* Ni3P10Si7 in C2, No. 5: r2SCAN enthalpy of formation -0.31 eV/atom
* SrPo2Te2 in P4/nmm, no spin: r2SCAN enthalpy of formation -0.78 eV/atom
* RbNbS2 (rubidium niobium sulfide) in P63/mmc, No. 194: r2SCAN enthalpy of formation -1.33 eV/atom
* Zr2NbVSb2 (zirconium niobium vanadium antimonide) in P-4m2, No. 115: r2SCAN enthalpy of formation -0.56 eV/atom
* Ca3LaGa8 in P6/mmm: r2SCAN enthalpy of formation -0.64 eV/atom
* Ru3Al2Si2 in I4/mmm: r2SCAN enthalpy of formation -0.65 eV/atom
* Cl4Se in Fd-3m, No. 227: r²SCAN+rVV10 enthalpy of formation -0.33 eV/atom; vs experimental value: Cl4Se (C2/c): formation enthalpy -183.3 kJ/mol (298 K)
* BeNO2P in Cc, No. 9: r2SCAN enthalpy of formation -2.08 eV/atom
* Ag2AlBS4 in Pc, No. 7: r2SCAN enthalpy of formation -0.61 eV/atom
* Lu4Nb2O11 in P2: r2SCAN enthalpy of formation -3.45 eV/atom
* K3Nb2V3O14 in P31m: r2SCAN enthalpy of formation -2.56 eV/atom
* CdCl2F2Rb2 in I4/mmm, No. 139: r²SCAN+rVV10 enthalpy of formation -2.42 eV/atom
* Br2Pb3Se3Sn in P3m1, No. 156: r²SCAN+rVV10 enthalpy of formation -0.71 eV/atom
* Br2NNb in Imm2, No. 44: r²SCAN+D4 enthalpy of formation -0.79 eV/atom
* Sc2TlC (scandium thallium carbide) in P63/mmc, No. 194: r2SCAN enthalpy of formation -0.64 eV/atom
* ordered Mg0.5Zn1.5TiO4 in C2/c, No. 15: PBE0 enthalpy of formation -2.45 eV/atom